Computed values

* (310) cubic MnCo surface in No. 221: DFT (r2SCAN) E$_{vac}$ − E$_{F}$ 4.0 eV
* Hf3Ta2Ge3 in P63/mcm, (10-11) surface: r2SCAN+rVV10 E$_{vac}$ − E$_{F}$ 3.9 eV
* (100) tetragonal Ti$_{8}$W$_{7}$ surface in No. 136: DFT (r2SCAN) E$_{vac}$ − E$_{F}$ 3.6 eV
* (100) orthorhombic CaMg$_{5}$Zn$_{2}$ surface in No. 71: DFT (r2SCAN) E$_{vac}$ − E$_{F}$ 3.3 eV
* Hf2GaC in P63/mmc, (10-10) surface: DFT (r2SCAN) E$_{vac}$ − E$_{F}$ 3.8 eV